Task: estimate the PBEsol result for double perovskite Sr2AlSbO6.
Answer: mean atomic volume 11.8 Å³/atom

Task: estimate the MACE-MPA-0 (machine-learned potential) result for Cd1 Cu1 O2 (space group P4/mmm).
Answer: GH 39.21 GPa, isotropic Young's modulus in the Voigt–Reuss–Hill (VRH) scheme 107.8 GPa, C11 260.9 GPa, C12 169.8 GPa, C13 72.12 GPa and C33 193.6 GPa

Q: What does LDA give for As8 Hf3 Si3 (space group Imm2)?
A: The formation energy per atom is -0.19 eV atom⁻¹.

Q: What does PBE+D3(BJ) give for SiCO4 (space group Cmmm)?
A: The average electron effective mass is 0.54 m_0.